Computed values

formula & case & method & bonded O–Sn distance [angstrom] \\
\hline
clean (110) face of SnO2 in the rutile structure & surface O atom (bonded to 2 Sn; level with the surface's top heavy atom; one of 6 alike) & r²SCAN+rVV10 & 1.98 \\